| crystal | symmetry | method | electron density of states mass [m_e] | effective density of conduction states at 300 K [per cm³] | distance to the next conduction band of its spin [eV] | hole mass [m_e] | hole density of states mass [m_e] | effective density of valence states at 300 K [per cm³] |
|---|---|---|---|---|---|---|---|---|
| Cd<sub>3</sub>Gd<sub>2</sub>Ba<sub>4</sub>S<sub>10</sub> | Cmc2<sub>1</sub> | r²SCAN+rVV10 | 0.62 | 1.2e+19 | 0.00 | 1.4 | 2.2 | 8.5e+19 |